{"compound": "SrGa2GeN4", "space_group": "Cc", "method": "r2SCAN meta-GGA", "cell volume per atom [Å^3/atom]": 13.0}
{"compound": "Sc2NiZn16", "space_group": "R3m, no. 160", "method": "r2SCAN meta-GGA", "total magnetic moment per atom [μ_B/atom]": 0.00}
{"compound": "SrIn2RuO6", "space_group": "P-3m1, no. 164", "method": "r2SCAN meta-GGA", "computed direct band gap [eV]": 1.27}
{"compound": "(1 0 0) Sc12Ni5In surface", "space_group": "Immm, no. 71", "system": "no spin", "method": "r2SCAN meta-GGA", "surface energy σ [J m-2]": 1.28}
{"compound": "VWCu2", "space_group": "F-43m, no. 216", "method": "r2SCAN meta-GGA", "remark": "the magnetic order is undecided", "maximum local magnetic moment [μB]": 0.41, "saturation magnetisation μ_0M_s [T]": 0.00, "magnitude of the spin polarization at the Fermi level [%]": 0.00, "ferromagnetic stabilization energy relative to the lowest competing magnetic order [meV per magnetic atom]": -1}
{"compound": "Si4C4HF", "space_group": "P3m1", "method": "r2SCAN meta-GGA", "formation energy [eV/atom]": -0.67}
{"compound": "Nb3Fe8Zn", "space_group": "R3m, no. 160", "method": "r2SCAN meta-GGA", "formation energy [eV/atom]": -0.02}
{"compound": "Sr2TaMoO6", "space_group": "I4/m, no. 87", "method": "HSE06 hybrid DFT", "computed direct band gap [eV]": 2.13}
{"compound": "IrP2O5", "space_group": "C2/c, no. 15", "method": "r2SCAN+rVV10", "formation energy [eV/atom]": -1.61}
{"compound": "Bi6IrO12", "space_group": "P-1", "method": "r2SCAN meta-GGA", "maximum local magnetic moment [μB]": 1.00, "saturation magnetisation μ_0M_s [T]": 0.00, "ferromagnetic stabilization energy relative to the lowest competing magnetic order [meV per magnetic atom]": -56}
{"compound": "AlSnAsO4", "space_group": "P21/m, no. 11", "method": "r2SCAN+rVV10", "cell volume per atom [Å^3/atom]": 14.7}
{"compound": "rock-salt ScN", "system": "no spin", "method": "r2SCAN meta-GGA", "computed direct band gap [eV]": 1.29, "lab value": "ScN (rock-salt, Fm-3m): smallest direct gap 2.1 eV"}
{"compound": "K2Si2B6O", "space_group": "R-3m, no. 166", "method": "r2SCAN meta-GGA", "bulk modulus [GPa]": 112}
{"compound": "Sr3YFeN4", "space_group": "P21/c, no. 14", "method": "r2SCAN meta-GGA", "maximum local magnetic moment [μB]": 1.79, "saturation magnetisation μ_0M_s [T]": 0.00, "ferromagnetic stabilization energy relative to the lowest competing magnetic order [meV per magnetic atom]": -2}
{"compound": "Mo3Mn2C", "space_group": "P4132", "method": "r2SCAN meta-GGA", "G-modulus [GPa]": 99, "modulus of elasticity [GPa]": 258}
{"compound": "GdMo16O44", "space_group": "P1, no. 1", "method": "r2SCAN+U", "formation energy [eV/atom]": -2.04}